r2SCAN gives Zr8C5 (R-3m) a net spin moment of 0.00 μB per atom.